Computed values

[transition-state theory on HSE06-D3(BJ)//r2SCAN+rVV10 (no better than guessing on published processes)] Si(100)-(2×1), with one NH2 and one H on each dimer, and every NH2 on the same side of the row versus amorphous HfO2 with 6.7 OH per nm², initial uptake of MoO2Cl2 with no inhibitor, at 10 Pa precursor (remark: r2SCAN+rVV10 missed its lab check on sticking probabilities; first steps on ideal surfaces, not a film's selectivity; one patch of a glass that a learned potential made; this approach missed its lab check on selectivity): lg[R(nitrided Si)/R(HfO2)], T = 250 °C = -0.1, lg[R(nitrided Si)/R(HfO2)], T = 400 °C = -0.4, lg[R(nitrided Si)/R(HfO2)], T = 550 °C = -1.1